DFT-PBE gives a (001)-oriented surface of alpha-Sr2CrO4 (12.7 Å film) a magnetic moment of 0.29 μB per atom.
DFT-PBE predicts that CoAg (space group P-6m2) has a magnetic moment of 0.89 μB per atom.
DFT-PBEsol predicts that B2 HfCo (space group Pm-3m) (remark: not the ground state; doubtful) has a magnetic moment of 0.41 μB per atom.
DFT-PBE gives zirconium cobalt trihydride (space group Cmcm) a magnetic moment of 0.12 μB per atom.
DFT-PBEsol gives a (10-10)-oriented surface of manganese bismuthide (space group P6_3/mmc) (14.6 Å film) a magnetic moment of 1.74 μB per atom.
AM05 predicts that a (11-20)-oriented surface of CoRhAl (space group P3m1) (5.4 Å film) has a magnetic moment of 0.59 μB per atom.
DFT-PBE gives CdCl2-type CoCl2 (space group R-3m) a magnetic moment of 1.00 μB per atom.
r2SCAN+rVV10 gives the (010) surface of MnRuP2 (space group Pmc21) (18.3 Å film) a magnetic moment of 0.43 μB per atom.
PW91 gives alpha-manganese monoarsenide a magnetic moment of 1.39 μB per atom. Experiment gives it a saturation moment per atom of 1.7 μB (NiAs type, extrapolated to 0 K, magnetization).
DFT-PBEsol predicts that the (100) surface of PtNi6 (space group C2/m) (14.9 Å film) has a magnetic moment of 0.59 μB per atom.
DFT-PBEsol gives DyMn2Si2 (space group I4/mmm) a magnetic moment of 1.64 μB per atom. Measurements on it find a saturation moment per atom of 1.31 μB (ThCr2Si2 type, powder, 4.2 K, at 20 kOe, Faraday method).
DFT-PBEsol gives the (100) surface of Cr2AlAs (space group P21) (4.7 Å film) a magnetic moment of 0.00 μB per atom.
DFT-PBEsol gives LaGdY10 (space group Cm) a magnetic moment of 0.65 μB per atom.
DFT-PBEsol predicts that cobalt monogermanide (space group Pm-3m) has a magnetic moment of 0.35 μB per atom.
DFT-r2SCAN predicts that RuCoSi2 (space group P2_1) has a magnetic moment of 0.25 μB per atom.
RPBE predicts that TiAl2GaO6 (space group R3) has a magnetic moment of 0.10 μB per atom.
DFT-PBE predicts that Mn2CoCuAl4 (space group Pmmm) has a magnetic moment of 0.53 μB per atom.
DFT-PBEsol predicts that the (110) surface of Co2Ag (space group I4/mmm) (5.7 Å film) has a magnetic moment of 1.19 μB per atom.
optB86b-vdW+U gives ScTiBiAlO6 (space group R3) a magnetic moment of 0.09 μB per atom.
DFT-PBE gives the (010) surface of RhCo2 (space group Immm) (3.6 Å film) a magnetic moment of 1.62 μB per atom.
DFT (LDA) predicts that a 2D slab of VCrP2Se8 (space group C2) (1 layer) has a magnetic moment of 0.39 μB per atom.
DFT-PBEsol predicts that a (001)-oriented surface of FeRu (space group Fd-3m) (5.5 Å film) (remark: not the ground state) has a magnetic moment of 1.12 μB per atom.
DFT-PBE gives CoPtNi (space group P4/nmm) a magnetic moment of 0.91 μB per atom.
DFT-PBE gives Fe2Co3 (space group I4/mmm) a magnetic moment of 2.11 μB per atom.
DFT-r2SCAN gives a (010) film of CrMnAs2 (about 12 Å thick (on the ordered crystal's own axes), with V for the outermost Cr) a magnetic moment of 1.20 μB per atom.
rVV10 gives a (100)-oriented surface of Mn2FeGe (space group Ama2) (8.3 Å film) a magnetic moment of 1.40 μB per atom.
DFT-PBE gives Zn2CdMn3Te6 (space group P312) (remark: not the ground state) a magnetic moment of 1.14 μB per atom.
DFT-PBEsol predicts that a (0001) thin film of Pt2Rh (about 14 Å thick ({111} on the underlying cubic axes), with Ni for the outermost Pt) has a magnetic moment of 0.52 μB per atom.
DFT-PBEsol predicts that Sr3Ti2RuO9 (space group P-3m1) has a magnetic moment of 0.13 μB per atom.
DFT-PBEsol predicts that GdPt3 (space group Pm-3m) has a magnetic moment of 1.76 μB per atom.
DFT-PBE predicts that MgNiF4 (space group Cmmm) has a magnetic moment of 0.33 μB per atom.
DFT (LDA) gives the (001) surface of Mn2ZnS3 (space group Immm) (21.4 Å film) (remark: not the ground state) a magnetic moment of 1.49 μB per atom.